PBEsol ΔSCF on r²SCAN+rVV10 geometries predicts that a surface O atom (bonded to H and Si, and to Hf of the adsorbate; level with the adsorbate-free surface's top heavy atom) beside the adsorbed product of the step Hf-O-H* + ZnEt2 → Hf-O-ZnEt* + C2H6 (earlier: HfCl4 binds at O-H and loses Cl as HCl, then H2O replaces the grafted group's Cl with OH, releasing HCl (three times)) on (101) surface of α-cristobalite SiO2 with a single-silanol density of 4.9 nm⁻² (0.61 nm⁻² coverage) (remark: its lab check passed, but had no case like this; the product may have lower forms) has a core-level O 1s binding energy (from the vacuum level of the adsorbate-free surface, calibrated to one measured line) of 539.48 eV and a core-level O 1s binding-energy shift (relative to the substrate's own line) of 1.54 eV.